First-principles data

crystal; space group; case; functional; remark; isotropic ¹¹⁹Sn hyperfine coupling constant A_iso [MHz]; axial component b of the tin-119 hyperfine tensor (A∥ = A_iso + 2b) [MHz]
rutile SnO2; P4_2/mnm, No. 136; Zn(Sn) center, charge +1, spin 3/2, about Cs symmetry, nucleus: Sn with 6 O at 2.03 to 2.07 Å, 4.71 Å from the atom with the most spin, mean of 2 alike; DD-PBE0 on HSE06 geometries; "a lower, rearranged state exists; the isotropic part lacks core polarization"; 7.31; 0.11